trigonal AlB₃N₂P₂ (P3m1, trigonal) (+1.2% isotropic strain within the (0001) plane) was studied in r2SCAN+D3(BJ), where its calculated VBM–CBM gap equals 0.00 eV.
Within rev-vdW-DF2, monoclinic SnGe₃Se₄ (Pm, monoclinic) (+1.5% isotropic strain within the (001) plane) is found to have a longest center-to-vertex distance in the Sn coordination polyhedron of 2.799 Å and a lattice strain perpendicular to the (001) planes of -0.655 %.
orthorhombic PtPdSi₂ (Pmn2₁, orthorhombic) was studied in r²SCAN, where its average volume per atom equals 14.9 A^3/atom.
tetragonal CaMn₂PAs (I4mm, tetragonal) was studied in MACE-MPA-0 (machine-learned potential) (remark: doubtful: it relaxed to a cell whose proportions differ from the given one's by over 8%), where its compression modulus equals 63 GPa.
tetragonal PbTiO₃ (+2% isotropic strain within the (001) plane) was studied in PBE0, where its calculated VBM–CBM gap equals 3.57 eV.
Within LDA (VWN), trigonal Pd₂Mg₃ (P-3m1, trigonal) (lattice fixed to that of Pd₂In₃) is found to have a calculated VBM–CBM gap of 0.00 eV.
Within PET-OMat-S (machine-learned potential), monoclinic TaNbV₂N₄ (Pm, monoclinic) is found to have a compression modulus of 330 GPa.
Within EAM (force field), cubic Fe (Im-3m, cubic) (+1.6% isotropic strain within the (001) plane) is found to have an elastic strain energy of 3.965 meV atom⁻¹ and an avg. in-plane stress (+ = tension) of 3.398 GPa.